DFT results

r2SCAN+rVV10 predicts that a Ga dangling bond (backed by two As and one O) near the interface of Al2O3 on cation-terminated In0.5Ga0.5As(001) (0.5 Å into the In0.5Ga0.5As from interface 1, the upper cation-terminated (001) face of In0.5Ga0.5As against Al2O3, total charge 0, reaction: Ga-H + H′2 → Ga-H′ + HH′) (remark: one path at one site in one model; not checked against measurements) has a reactant-state energy measured from the neutral passivated site and a gas-phase H2 molecule at infinite separation of -0.15 eV, an energy of the transition state with respect to a lone neutral passivated site and a free H2 molecule of 1.21 eV and a final-state energy relative to the isolated neutral passivated site and gas-phase H2 of -0.12 eV.